Calculated properties

r²SCAN with HSE06 band edges run on SrLaMgTaO6 in Pc, W substituting for Ta finished: E_ZPL (hole capture, initial charge 0) = 4.16 eV, reorganization energy for hole capture by the q = 0 defect = 1.01 eV, mean energy of the phonons coupled to hole capture by a centre of charge 0 = 73 meV, lower bound on the HR factor for hole capture at charge 0 = 13.9, classical barrier for nonradiative hole capture in charge state 0 = 2.45 eV, peak photon energy emitted if hole capture by the 0 charge state is radiative = 3.15 eV